First-principles data

Formula	System	Theory	Remark	Electron work function [eV]
ReMoSe3S	sheet	DFT (PBE)	doubtful	4.34
ZrSnSe4	free-standing 2D crystal	WC	-	6.01
Pt3SSe2Te3	free-standing 2D crystal	DFT-LDA	doubtful	5.32
ZrVSe2Te2	free-standing 2D crystal, strained +2.4% along both in-plane axes	DFT (PBEsol)	doubtful	5.01
FeTe	free-standing 2D crystal	r2SCAN meta-GGA	doubtful	4.87
HfSnSe2Te2	free-standing 2D crystal	MS2	doubtful	5.33
Sn2Pt2S4Te3Se	free-standing 2D crystal, uniaxially strained by +4.5% along a shortest lattice vector, transverse dimensions unchanged	DFT (PBEsol)	doubtful	4.84
VCrCl6	sheet	DFT (PBEsol)	-	5.79
Zr2WTiSe8	free-standing 2D crystal	HSE06 hybrid DFT	doubtful: this k-mesh is coarse for a metal	5.19
TaMoSe4	free-standing 2D crystal, in-plane uniaxial ε = -3%, ⊥ shortest lattice translation	rev-vdW-DF2	-	5.62
TaMoS4	sheet, +1.5% biaxial strain in its plane	DFT (PBEsol)	-	6.03
NbS2	sheet	DFT (PBE)	-	6.05